BLYP gives NbNiAl2 intermetallic (Pmmn, #59) (lattice fixed to that of NbNiCu2) a density of electronic states g(E) within roughly 0.2 eV on either side of the Fermi level of 0.656 states/eV per atom.

LDA gives palladium boride (Pd2B) (Pnnm, #58) (uniaxial strain ε = -1% along [001]) a density of electronic states g(E) within roughly 0.2 eV on either side of the Fermi level of 0.272 states/eV per atom.

r²SCAN gives lutetium monosilicide (Cmcm, #63) an atomic volume of 19.8 Å3/atom.

LDA predicts that nickel indium antimonide (Ni4InSb) (C2/m, #12) has a density of electronic states g(E) within roughly 0.2 eV on either side of the Fermi level of 0.634 states/eV per atom.

HSE predicts that zinc silver boride (Zn6Ag2B) (Fm-3m, #225) (remark: doubtful: it includes the strain energy of another functional's geometry) has a formation energy from the elements of 0.21 eV atom⁻¹.

GGA-PBEsol gives distrontium stannate (Cmce, #64) (-3% equibiaxial strain in (100), other strain components zero) (remark: without LO-TO splitting) a highest phonon wavenumber at q = 0 (without LO–TO splitting) of 798 1/cm.

LDA gives Ag4ZrTe3S (Cm) an electron effective mass of 0.36 m_e.

MACE-MPA-0 (machine-learned potential) gives Ba2SrGa2 intermetallic (P-3m1, #164) a formation energy from the elements of -0.27 eV atom⁻¹.

PBE0 gives cubic barium difluoride (-3% equibiaxial strain in (001), other strain components zero) a computed electronic band gap of 9.89 eV. In the lab, unstrained BaF2 (Fm-3m) shows a band gap of 10.6 eV.

PET-MAD-S 1.6 (machine-learned potential) predicts that cristobalite-type aluminum orthophosphate (I-4, #82) (uniaxial strain ε = +0.75% along [100]) has a strain energy of 0.174 meV per atom and a uniaxial stress σ (positive in tension) of 0.490 GPa.

r2SCAN+D3(BJ)-ATM+SOC predicts that WNb3SSe7 (P3m1, #156) has a density of electronic states g(E) within roughly 0.4 eV on either side of the Fermi level of 0.555 states/eV per atom.

r²SCAN predicts that Zr3Ir2CuAl3 intermetallic (P-62m, #189) has a formation energy from the elements of -0.83 eV atom⁻¹.

PET-OMat-S (machine-learned potential) predicts that aluminium nitride (R3m, #160) (uniaxial strain ε = +1.6% along [0001]) has an isotropic average of the lattice thermal conductivity tensor at 300 K of 182.4 W m⁻¹ K⁻¹, a lattice thermal conductivity perpendicular to the c axis at 300 K of 205.7 W m⁻¹ K⁻¹ and an average κL at 300 K (isotopically pure) of 182.6 W m⁻¹ K⁻¹. As measured, unstrained AlN (phase not stated) has a thermal conductivity of 180 W/(m K) (ceramic, sintered with 8% Y2O3, yttrium aluminate second phase). As measured, unstrained AlN (wurtzite, P63mc) has a thermal conductivity of 180 W/(m K) (ceramic).

HSE gives ScAl3N4 (Amm2) a computed electronic band gap of 4.13 eV.

HISS gives MnGa4 intermetallic (Im-3m, #229) ((001) plane strained biaxially by +2%) an atomic volume of 18.7 Å3/atom.

DD-r2SCANH+SOC gives LaLuO3 (P-6m2) a computed electronic band gap of 4.51 eV. Experimentally, LaLuO3 (perovskite, Pnma) has an optical gap of 5.6 eV.

GLLB-SC gives Pb3ZnSTe2Se (Pm) (-2.4% uniaxial strain along [001]) a computed electronic band gap of 1.52 eV.

GGA-PBEsol predicts that ScPt7 (Fm-3m) has an atomic volume of 15.3 Å3/atom.

r²SCAN predicts that lutetium niobium oxide (Lu3NbO7) (Cmcm, #63) (lattice fixed to that of La3NbO7) (remark: without LO-TO splitting) has a highest phonon wavenumber at q = 0 (without LO–TO splitting) of 847 1/cm.

GFN1-xTB (tight binding) gives SiGe9 (I-4m2) (remark: without LO-TO splitting) a highest phonon wavenumber at q = 0 (without LO–TO splitting) of 309 1/cm.

vdW-DF2 predicts that Sr5CaSn2O2 (I4/mmm) has a B0 of 44 GPa.

optB88-vdW gives cadmium mercury magnesium sulfide (CdHgMg5S7) (R3m, #160) (remark: doubtful: it includes the strain energy of another functional's geometry) a formation energy from the elements of -1.28 eV atom⁻¹.

PET-OMat-S (machine-learned potential) predicts that Si4Ge3Sn (R3m) has an atomic volume of 23.3 Å3/atom.

GGA-PBEsol predicts that rubidium silver sulfide (RbAgS) (P-6m2, #187) (remark: doubtful: the gap is so narrow that the bands may be inverted) has a mh* (harmonic average over directions) of 0.349 m_e.

GGA-PBEsol gives Y2SSe2 (C2/m, #12) a computed minimum direct energy gap of 1.637 eV.

r2SCAN+D3(BJ) gives Ga2SeS (R3m, #160) (uniaxial strain ε = +1% along [1-100]) an atomic volume of 23.1 Å3/atom.

HSE gives HgCdS2 (Cm) a computed minimum direct energy gap of 1.190 eV.

LDA gives LiTlCd2F4Cl2 (I4mm, #107) (1 GPa) a computed electronic band gap of 1.93 eV.

MACE-MPA-0 (machine-learned potential) predicts that WRu2Ir intermetallic (Cmcm, #63) has a B0 of 387 GPa.

HSE gives InSn intermetallic (P4/mmm, #123) (uniaxial strain ε = -1% along [100]) (remark: doubtful: the k-mesh, or the interpolation on it, may be too coarse) an atomic volume of 27.0 Å3/atom.

HSE predicts that YAu intermetallic (P6_3/mmc, #194) (remark: without LO-TO splitting) has a highest phonon wavenumber at q = 0 (without LO–TO splitting) of 143 1/cm.

GFN1-xTB (tight binding) predicts that indium gallium aluminum phosphide (In2GaAl2P5) (R3m, #160) has a c44 of 27.52 GPa, a Voigt-Reuss-Hill Poisson ratio ν_VRH of 0.304, an empirically predicted hardness HV of 4.754 GPa, a longitudinal wave speed cL in a polycrystal of 5.576 km/s, an isotropic aggregate VS of 2.959 km/s and a ΘD (elastic) of 343.9 K.